First-principles data

amorphous Ta2O5, one N2 molecule, at one cell's bottleneck, in a ring of 5 Ta and 5 O atoms, centred 1.58 Å from the nearest atom of the undisturbed glass, closest contact N to O 2.21 Å by r2SCAN on r2SCAN+rVV10 geometries (remark: not checked against measurements; a learned potential made the glass; bonds of the glass change) -> barrier to permeation (highest point of the easiest path through the glass, relative to the free gas) 4.18 eV, barrier to diffusion (highest point of the easiest path through the glass, relative to the lowest site) 3.14 eV
OH-covered anatase TiO₂(001) with 4.7 nm⁻² on-top OH, after one-for-one Cl-for-OH exchange of 0.8 OH nm⁻², reaction OH(surface) + 1/2 Cl2(g) → Cl(surface) + 1/2 O2(g) + 1/2 H2(g), 1.28 nm^2 surface supercell by rev-vdW-DF2//r2SCAN+rVV10 (remark: not checked against measurements; a rebuilt layer, which a real surface needn't reach) -> mean reaction energy (from zero up to this coverage) 1.48 eV
polar orthorhombic Hf₀.₅Zr₀.₅O₂ (space group 29) with a cation-site Ce fraction of 6.25%, (111) thin film, in-plane biaxial strain +2%, one Hf₁₅Zr₁₅Ce₂O₆₄ quasirandom supercell, homogeneous ferroelectric switching with the path passing through the tetragonal polymorph by HSE06 on r2SCAN+rVV10 geometries (remark: the tetragonal structure is distorted) -> computed band gap (at the transition state) 4.0 eV
gaseous ZrH2F2, name: difluorodihydridozirconium by PBE0-D3(BJ)//ωB97X-D3(BJ) (remark: not checked against measurements) -> vertical ionization energy 11.13 eV, adiabatic ionization energy (the cation is rearranged) 8.56 eV, vertical electron affinity 0.51 eV, adiabatic electron affinity 0.80 eV, anion vertical detachment energy 1.17 eV
2H-WSe₂, Cu dopant on a W site (Cu_W) by r2SCAN+rVV10 -> distance from the Cu atom to its nearest neighbour, Se (charge +1) 2.34 Å, displacement of the Cu atom from the lattice site (charge +1) 0.36 Å, distance from the Cu atom to its nearest neighbour, Se (charge 0) 2.38 Å, displacement of the Cu atom from the lattice site (charge 0) 0.53 Å
wurtzite AlN (P63mc), C on N's site next to interstitial H, charge -1, spin 1/2, about Cs symmetry, nucleus: Al with 3 N at 1.90 to 1.91 Å and 1 C at 1.91 Å, 2.31 Å from the atom with the most spin, mean of 2 alike by r2SCAN on HSE06 geometries (remark: this charge is never the stable one) -> quadrupole coupling eQVzz/h of ²⁷Al -7.93 MHz, net spin on the atom (in its Voronoi cell) 0.009 electrons
borosilicate glass with four B to 15 Si (modelled as Si30B8O72), reaction B-O + H2O → B-OH + H-O of one molecule with one B-O bond, at one 1.37 Å bond picked as typical, with the attacked B bonded to 3 O, and the leaving O to 1 B and 1 Si at an angle of 130° to the bond, with the molecule beside it, before it reacts by r2SCAN+rVV10 (remark: the glass is a bond-switching model; other bonds change too) -> Bader charge of the attacked B 2.43 e, Bader charge of the leaving O -1.62 e, Bader charge of the molecule's O -1.30 e, Bader charge of the transferred H 0.64 e
Si–F bond-breaking reaction of SiF₃-F with NH₃ in water, 3 added explicit waters, c(etchant) = 1 mol/L, along the associative path by ωB97M-V/C-PCM//B3LYP-D4 (remark: this method missed its lab check) -> Gibbs energy of the fourth transition state relative to the separated reactants (Si-F breaks and 3 H transfers, 25 °C) 16.9 kJ/mol, Gibbs energy of the product complex relative to the separated reactants (25 °C) -7.2 kJ/mol
clean Mo(110), reaction Ru(tmm)(CO)3 → C7H5O3Ru* + H* (by C-H scission; Ru(tmm)(CO)3 = tricarbonyl(trimethylenemethane)ruthenium) at a full inhibitor layer of acetic acid (bound by AcOH → C2H3O* + O* + ½ H2; 3.9 per nm²), less one molecule per cell,, 1.54 nm² supercell, gas pressure 10 Pa by transition-state theory on rev-vdW-DF2//r2SCAN+rVV10 (remark: not checked against measurements; no path to this product was searched; with estimated vibrations) -> log10 of the reverse rate constant in s⁻¹ (250 °C) 2.8
the gas-phase dissociative ionization e⁻ + Zr(SiCl3)Cl3 → ZrCl3 + SiCl3⁺ + 2 e⁻ by r2SCAN-D4//ωB97X-D3(BJ) (remark: not checked against measurements) -> thermochemical threshold energy at 0 K 10.29 eV
amorphous oxide with a metal composition of In:Ga:Zn = 4:1:1, O atom (bonded to 2 In, 1 Ga and 1 Zn; 3.34 Å from the defect) at interstitial H (charge -1; as a hydroxyl; nearest metals Zn at 2.3 Å, In at 2.5 Å, In at 2.6 Å, In at 2.6 Å and In at 2.8 Å) by r2SCAN meta-GGA (remark: not checked against measurements; a learned potential made the glass; it may ionize in a larger cell; metals trap two of the electrons, and in HSE06 such forms are almost never as stable as charge +1; without the cell's charged background, about 0.2 eV higher per unit of positive charge; with the core hole its sign may differ) -> initial-state O 1s binding-energy shift (relative to its element's mean in the defect-free film) 0.09 eV, initial-state O 1s binding-energy shift (relative to the same atom without the defect) 0.02 eV
H₂S on a GaN(0001) slab with OH on three out of four top Ga atoms and H₂O on the others, undissociated, 0.95 molecules/nm² by RPA+rSE@PBEsol//r2SCAN+rVV10 (remark: not checked against measurements; the slab has an unscreened polarization field; the surface is metastable, as it has a lower form) -> adsorption energy (negative if bound) -0.36 eV
gas-phase reaction CH3CH(CH3)CH(CH3)CH3 → 2 CH3CHCH3 by r2SCAN+rVV10//PBE0-D3(BJ) (remark: not checked against measurements) -> reaction enthalpy at 298 K 303.7 kJ/mol
silicon-rich amorphous SiN:H network in which H makes up 13% of the atoms (Si₅₂N₅₆H₁₆ cell), reaction Si-N + HF → Si-F + H-N of one molecule with one Si-N bond, at one 1.71 Å bond picked as typical, with the attacked Si bonded to 1 H and 3 N, and the leaving N to 3 Si at angles of 115° and 118° to the bond, with the molecule beside it, before it reacts by r2SCAN+rVV10 (remark: the glass is a bond-switching model) -> distance from the attacked Si to the leaving N 1.71 Å, distance from the attacked Si to the molecule's F 3.22 Å, distance from the molecule's F to the transferred H 1.00 Å, distance from the leaving N to the transferred H 2.45 Å
monoclinic HfO₂ (P2₁/c, monoclinic), Te dopant on an O site (Te_O), oxygen site having 4 hafnium neighbours, mean distance 2.20 Å, excess of spin-up over spin-down worth 1 μB at charge +3 and 0 μB at charge +2, charge +2 relaxed to a metastable form by DD-r2SCAN (remark: it has rearranged away from the named sites; one charge is never the lowest (negative U); such barriers missed their lab check, and real ones can be far lower) -> Marcus capture barrier (electron capture at charge +3) 1.16 eV
diamond cubic Si (Fd-3m), Sn on Si's site next to interstitial N, charge -1, Cs symmetry, local vibrational mode: the 2nd highest of 3 by r2SCAN meta-GGA -> isotope shift of the harmonic wavenumber (¹⁵N in place of ¹⁴N at the defect's N) -19.1 cm-1, isotope shift of the harmonic wavenumber (³⁰Si in place of ²⁸Si at a Si 1.75 Å from the defect's N) -4.5 cm-1
B3 AlSb, As dopant on an Al site (As_Al), electrically neutral by r2SCAN meta-GGA -> on-site force constant of As (softest direction) 6.8 eV/Å², on-site force constant of As (intermediate direction) 6.9 eV/Å², on-site force constant of As (stiffest direction) 7.2 eV/Å²
Cl/Si₀.₅Ge₀.₅(100)-(2×1) at a coverage of one Cl on each dimer atom, etch step (*Ge)2(*GeCl)SiCl + HCl(g) → (*Ge)(*GeCl)SiCl2 + *GeH (HCl breaking the Si-Ge back bond), fourfold-coordinated Si, initially 2.04 Å from Cl and 2.38/2.39/2.46 Å from its Ge neighbors, 2.38 Å bond dissociates, 1.22 nm² simulation cell by transition-state theory on rev-vdW-DF2//r2SCAN+rVV10 (remark: r2SCAN+rVV10 missed its lab check on barriers; one random arrangement of the alloy) -> log10 of the rate of crossing the barrier in s⁻¹ (from the gas at 1 Torr, per free site, 25 °C) -19.9, log10 of the rate of crossing the barrier in s⁻¹ (from the gas at 1 Torr, per free site, 250 °C) -10.2, log10 of the rate of crossing the barrier in s⁻¹ (from the gas at 1 Torr, per free site, 600 °C) -4.9, log10 of the rate constant of crossing the barrier in s⁻¹ (from the adsorbed state, 25 °C) -13.5, log10 of the rate constant of crossing the barrier in s⁻¹ (from the adsorbed state, 250 °C) -3.0
*CH₃C(CH)NC(CH₃)(O)O → *CH₃C(CH)NC(CH₃)O + *O over Cu(111) by harmonic transition-state theory on optB88-vdW//rev-vdW-DF2 (remark: the same calculation in rev-vdW-DF2 missed its lab check on barriers) -> log10 of the forward rate constant in s⁻¹ (200 °C) 11.3, log10 of the forward rate constant in s⁻¹ (300 °C) 11.6, log10 of the forward rate constant in s⁻¹ (400 °C) 11.8, log10 of the backward rate constant in s⁻¹ (300 °C, per site at unit coverages) 4.7
P-doped amorphous SiO2 (PSG) with eight Si atoms for every P atom (simulation cell Si₃₂P₄O₇₄), one Cl2 molecule, saddle point at the diffusion bottleneck in one simulation cell, ring of 8 Si + 1 P + 9 O, center 2.17 Å from the nearest unperturbed host atom, closest contact d(Cl–O) = 2.72 Å by r2SCAN+rVV10 (remark: the glass is a bond-switching model) -> harmonic wavenumber of the guest with the glass held still (highest mode) 550 cm-1, harmonic wavenumber of the guest with the glass held still (2nd highest mode) 220 cm-1, harmonic wavenumber of the guest with the glass held still (3rd highest mode) 160 cm-1, harmonic wavenumber of the guest with the glass held still (4th highest mode) 130 cm-1, harmonic wavenumber of the guest with the glass held still (5th highest mode) 100 cm-1
reaction HCOOH* → HCO* + OH* on Ru(0001) precovered with 1.9 (EtCp) per nm², cell cross-section 1.59 nm^2 by optB88-vdW//rev-vdW-DF2 (remark: not checked against measurements; an adsorbed state may be short-lived) -> reaction energy (each species adsorbed separately) -0.37 eV
gaseous Co(CO)2, name: dicarbonylcobalt by PBE0-D3(BJ)//ωB97X-D3(BJ) -> vertical ionization energy 7.03 eV, adiabatic ionization energy 6.86 eV
orthorhombic NiSi (Pnma, orthorhombic), Hf dopant on a Ni site (Hf_Ni) by r2SCAN meta-GGA -> relaxation volume (192-site supercell) 15.0 Å³, distance from the defect atom to the nearest Si atom 2.50 Å, displacement of the Hf defect atom from the center of its site 0.28 Å, Bader charge of the Hf defect atom 1.39 e
clean (110)-oriented RuAl surface, C atom (in CH3AlCl; bonded to 3 H and Al) of reacted AlMeCl2 (split into CH3AlCl (on Ru) and Cl (on Al and Ru)), surface coverage 1.00 nm⁻² by RPBE ΔSCF on r2SCAN+rVV10 geometries (remark: its lab check passed, but had no case like this; other products may be lower) -> core-level C 1s binding energy (from the Fermi level, calibrated to one measured line) 283.20 eV
gaseous [Au(iPr-fmd)]2, iPr-fmd: N,N'-diisopropylformamidinato by ωB97M-V//PBE0-D3(BJ) -> ground-state spin multiplicity 1
the gas-phase dissociation CuCp(NMe3) → CuCp + NMe3 by B2GP-PLYP-D3(BJ)//ωB97X-D3(BJ) (remark: not checked against measurements) -> bond dissociation energy at 0 K 1.67 eV
a-InGaZnO₄ obtained at a quenching rate of 3 K ps⁻¹, O atom (bonded to 1 In, 2 Ga and 1 Zn; 2.79 Å from the defect) at an O vacancy holding one H (charge +1; as H on metal; the missing O was bonded to 1 In, 1 Ga and 2 Zn; nearest metals Ga at 1.9 Å, Zn at 2.1 Å, Zn at 2.5 Å, In at 2.6 Å and Ga at 3.5 Å) by r2SCAN meta-GGA (remark: not checked against measurements; a learned potential made the glass; without the cell's charged background, about 0.2 eV higher per unit of positive charge; with the core hole its sign may differ) -> initial-state O 1s binding-energy shift (relative to its element's mean in the defect-free film) 0.47 eV, initial-state O 1s binding-energy shift (relative to the same atom without the defect) 0.12 eV
amorphous In-Ga-Zn oxide (In:Ga:Zn = 3:1:1), O atom (of a hydroxyl; neighbours In at 2.16 Å (which has 5 O), In at 2.27 Å (6 O); H at 0.980 Å; 0.98 Å from the defect) at interstitial H (charge -1; as a hydroxyl; nearest metals In at 2.7 Å, In at 2.7 Å, In at 2.9 Å, In at 3.0 Å and Ga at 3.0 Å) by HSE06 on r2SCAN geometries (remark: such values missed their lab check; a learned potential made the glass; metals trap two of the electrons, and in HSE06 such forms are almost never as stable as charge +1) -> quadrupole coupling C_Q of ¹⁷O -5.62 MHz, field-gradient asymmetry η 0.59
hexagonal Zr (P6₃/mmc, hexagonal), deformation-type intrinsic stacking fault (I2) on (0001), 3% compressive strain normal to the plane, including the work done against the constant normal stress by LDA on r2SCAN geometries (remark: not checked against measurements) -> fault energy 160 mJ/m²
β-Ga₂O₃, C interstitial (Cᵢ), net magnetization 0 μB (q = +2), 1 μB (q = +1) by HSE06 hybrid DFT (remark: one charge is never the lowest (negative U)) -> transition level above valence band (+2/+1) 3.77 eV, transition level below conduction band (+2/+1) 0.44 eV
gas-phase oxidative addition Rh(EtCp) + H2 → RhH2(EtCp) by PBE0-D3(BJ)//ωB97X-D3(BJ) (remark: the same calculation in ωB97M-V missed its lab check on transition metals' reaction enthalpies) -> reaction enthalpy at 298 K -123.9 kJ/mol
the first transition state in the aqueous cleavage of the Si-O bond of Si(CH2Cl)(OH)2-OSiH3 (a cluster model of a low-k film or a silane's monolayer) by HF, 3 further explicit waters, etchant at 1 mol/L, associative path; at this point: Si-F forms and 2 H transfers by ωB97M-V/SMD//B3LYP-D4 -> Si-O Wiberg bond order (bond to the leaving group) 0.61, intrinsic atomic orbital charge on the central Si 1.80 e, intrinsic atomic orbital charge on the leaving O -1.04 e, Si-F Wiberg bond order (forming bond) 0.34